At the rev-vdW-DF2 level, the elementary step *SiF → *F + *Si on the Si-terminated tetragonal MoSi2(112) surface (remark: this method missed its lab check; the surface itself rearranges) shows a barrier height from the adsorbed reactant to the transition state of 0.65 eV. At the RPBE//rev-vdW-DF2 level, the reaction RhF5* → RhF4* + F* on Si-terminated MnP-type RhSi(011) (axes b < a < c) (remark: the saddle is mainly another motion than the bond's breaking; further bonds break past the saddle) shows a barrier height from the adsorbed reactant to the transition state of 0.08 eV. At the RPBE//rev-vdW-DF2 level, I loss from adsorbed AlI3 to give AlI2* and I* on Al/Ni-terminated NiAl(110) with 12.8 atoms/nm² of predeposited Al (0.94 nm² cell) shows a barrier height from the adsorbed reactant to the transition state of 0.21 eV and an Ea,app (from the gas-phase reactant) of -0.71 eV. At the optB88-vdW//rev-vdW-DF2 level, the reaction SiHN(CH3)2* → N(CH3)2* + SiH* on Si-terminated CoSi2(111) (remark: the same calculation in rev-vdW-DF2 missed its lab check) shows a barrier height from the adsorbed reactant to the transition state of 0.53 eV. According to r2SCAN+rVV10//rev-vdW-DF2, HCOOH* → COOH* + H* on EtCp-precovered Ru(0001) (1.9 EtCp/nm²) (1.59 nm² cell) (remark: the same calculation in rev-vdW-DF2 missed its lab check on clean surfaces' barriers) has a barrier height from the adsorbed reactant to the transition state of 0.15 eV and a reverse barrier referenced to the products adsorbed separately of 1.11 eV. According to rev-vdW-DF2, the reaction AlH(CH3)2* → Al(CH3)2* + H* on Al/Sc-terminated Al3Sc(111) precovered with 16.4 Al per nm² (1.16 nm² cell) (remark: this method missed its lab check on clean surfaces' barriers; the surface itself rearranges; the layer rearranges into a lower form than its reference; an adsorbed state may be short-lived; the barrier may be too high, as the path starts above the reactants' lowest state; counts from the reactant's rearranged layer) has a barrier height from the adsorbed reactant to the transition state of 0.46 eV and a reverse barrier referenced to the products adsorbed separately of 0.27 eV. According to optB88-vdW//rev-vdW-DF2, the reaction CH3CH(CH)OH* → CH3C(CH)OH* + H* on Rh(111) (remark: the same calculation in rev-vdW-DF2 missed its lab check) has a barrier height from the adsorbed reactant to the transition state of 0.54 eV. At the r2SCAN+rVV10//rev-vdW-DF2 level, the reaction SiF2I* → SiFI* + F* on Si-terminated ZrSi2(021) (axes c < a < b) (remark: the same calculation in rev-vdW-DF2 missed its lab check) shows a barrier height from the adsorbed reactant to the transition state of 1.11 eV. At the rev-vdW-DF2 level, the cleavage reaction N2H4(a) → 2 NH2(a) on the NH-covered Ir(111) facet (7.8 NH per square nanometre) (1.03 nm² cell) (remark: this method missed its lab check on clean surfaces' barriers; the layer rearranges into a higher form than its reference, and a lower one may exist; the barrier may be too high, as the path starts above the reactants' lowest state) shows a barrier height from the adsorbed reactant to the transition state of 0.55 eV. At the optB88-vdW//rev-vdW-DF2 level, the splitting of surface-bound CH3C(O)2CHC(CH3)O into surface-bound acac and one O adatom on the (110) face of molybdenum (acac: acetylacetonate) (remark: the same calculation in rev-vdW-DF2 missed its lab check) shows a barrier height from the adsorbed reactant to the transition state of 0.02 eV. At the r2SCAN+rVV10//rev-vdW-DF2 level, the decomposition CH3I* → CH3* + I* over Ni-terminated δ-Ni2Si(100), indexed with b < a < c (remark: the same calculation in rev-vdW-DF2 missed its lab check) shows a barrier height from the adsorbed reactant to the transition state of 0.53 eV and an Ea,app (from the gas-phase reactant) of -0.78 eV. According to rev-vdW-DF2, the reaction CH3N(CH2)CHC(CH2)O* → CH2N(CH2)CHC(CH2)O* + H* on Cu(111) (remark: this method missed its lab check) has a barrier height from the adsorbed reactant to the transition state of 1.04 eV. According to optB88-vdW//rev-vdW-DF2, SiH2N(CH3)2(a) → SiHN(CH3)2(a) + H(a) on the Si-terminated (112) face of the tetragonal polymorph of WSi2 (remark: the same calculation in rev-vdW-DF2 missed its lab check) has a barrier height from the adsorbed reactant to the transition state of 0.59 eV. At the optB88-vdW//rev-vdW-DF2 level, the bond-breaking step that turns adsorbed CH3C(CH2)N into adsorbed CH2C(CH2)N plus hydrogen adatom on Ni/Si-terminated NiSi(111) (remark: the same calculation in rev-vdW-DF2 missed its lab check) shows a barrier height from the adsorbed reactant to the transition state of 1.14 eV. At the r2SCAN+rVV10//rev-vdW-DF2 level, the reaction TiCp(NH)Cl3* → TiCp(NH)Cl2* + Cl* on N/Ti-terminated TiN(100) (remark: the same calculation in rev-vdW-DF2 missed its lab check) shows a barrier height from the adsorbed reactant to the transition state of 0.55 eV. At the r2SCAN+rVV10//rev-vdW-DF2 level, the bond-breaking step that turns adsorbed Co(CH2CHCH2) into adsorbed Co(CH2CHCH) plus hydrogen adatom on Al/Co-terminated CoAl(110) (remark: the same calculation in rev-vdW-DF2 missed its lab check; the energy of spin polarization is rev-vdW-DF2's; the program warned about an electronic state; may be too high, as its change with spin is borrowed; the slab's lower magnetic state isn't used) shows a barrier height from the adsorbed reactant to the transition state of 0.43 eV.